Simulation summary

formula & symmetry & method & result \\
\hline
La2 Ni4 P3 Zn1 & P-4m2 & r2SCAN & interband ε2 (0.5 eV) 74; interband ε2 (0.75 eV) 32; interband ε2 (1 eV) 20; interband ε2 (1.25 eV) 21; interband ε2 (1.5 eV) 15; interband ε2 (2 eV) 13 \\
Cu1 F1 O2 & C222_1 & r2SCAN+rVV10 & interband ε2 (0.5 eV) 6.3; interband ε2 (0.75 eV) 13; interband ε2 (1 eV) 21; interband ε2 (1.25 eV) 22; interband ε2 (1.5 eV) 20; interband ε2 (2 eV) 15 \\
Ru2ZrGa & P4/mmm & r2SCAN & interband ε2 (3 eV) 17; interband ε2 (5 eV) 15 \\
P2 Rh5 Y2 & P4/mmm & r2SCAN & interband ε2 (3 eV) 12; interband ε2 (5 eV) 6.8 \\
SrMgCuZn2 & Imm2 & r2SCAN & interband ε2 (0.5 eV) 85; interband ε2 (0.75 eV) 42; interband ε2 (1 eV) 27; interband ε2 (1.25 eV) 21; interband ε2 (1.5 eV) 23; interband ε2 (2 eV) 6.0 \\
Mo1 Rh1 Ru1 W1 & Pmmm & r2SCAN & interband ε2 (3 eV) 30; interband ε2 (5 eV) 15 \\
Ca1 Co2 Si4 Y1 & Amm2 & r2SCAN & interband ε2 (3 eV) 12; interband ε2 (5 eV) 9.0 \\
Mg1 Pt5 Sc6 & Immm & r2SCAN & interband ε2 (3 eV) 6.4; interband ε2 (5 eV) 14 \\
Sc2Ru3Al2 & C2/m & r2SCAN & interband ε2 (3 eV) 14; interband ε2 (5 eV) 12 \\
Cu2 La1 Zn3 & P6/mmm & r2SCAN & interband ε2 (0.5 eV) 64; interband ε2 (0.75 eV) 60; interband ε2 (1 eV) 42; interband ε2 (1.25 eV) 27; interband ε2 (1.5 eV) 22; interband ε2 (2 eV) 13 \\
HfNb3 & Immm & r2SCAN & interband ε2 (0.5 eV) 97; interband ε2 (0.75 eV) 57; interband ε2 (1 eV) 51; interband ε2 (1.25 eV) 36; interband ε2 (1.5 eV) 23; interband ε2 (2 eV) 12 \\
Cu1 Ga3 Zr2 & P6_3/mmc & r2SCAN & interband ε2 (0.5 eV) 46; interband ε2 (0.75 eV) 37; interband ε2 (1 eV) 38; interband ε2 (1.25 eV) 29; interband ε2 (1.5 eV) 21; interband ε2 (2 eV) 23 \\